Simulation summary

According to r²SCAN, VNbTa2O10 in Pm (remark: doubtful: the cell and its end members may not have kept one structure) has an excess enthalpy over a mechanical mixture of Pmc21 TaNbO5 and Pmc21 TaVO5 of 9.610 meV atom⁻¹. At the WC level, MoGeSi(110) surface in I4mm (thickness t = 11.5 Å) shows an electron work function of 4.27 eV.